{"compound": "Mo₂InGaO₈", "space_group": "C2", "method": "r2SCAN", "mean nearest-neighbour (NN) distance of indium for a coordination number of 8 [angstrom]": 2.324, "mean nearest-neighbour (NN) distance of gallium for a coordination number of 8 [angstrom]": 2.252}